Computed values

Al2O3/As-terminated In0.5Ga0.5As(001), As atom (bonded to 1 H at 1.52 Å, 1 Ga at 2.50 Å and 1 In at 2.65 Å; bonded to the added H; 0.8 Å into the In0.5Ga0.5As from the interface) at a regular As-As bond with added 2 H (charge 0; 1.2 Å into the In0.5Ga0.5As from the interface) in a stack by PBEsol ΔSCF on HSE06 geometries (remark: atoms' shifts narrowly missed their lab check; one small model of the interface; the alloy is an ordered stand-in; atoms move off their sites) → change in the same atom's As 3d binding energy on introducing the defect 0.04 eV, initial-state contribution to the As 3d core-level shift relative to the same atom without the defect -0.21 eV, final-state component of the As 3d CLS vs. the same atom in the defect-free cell 0.25 eV
the reaction TiF4* + SiI3* → TiF3* + SiFI3* on Si-terminated C49-TiSi2(021) (axes a < c < b) by r²SCAN+rVV10//rev-vdW-DF2 (remark: this method puts whole depositions too far uphill; the surface itself rearranges; an adsorbate has partly split) → ΔrE for separately adsorbed species -0.10 eV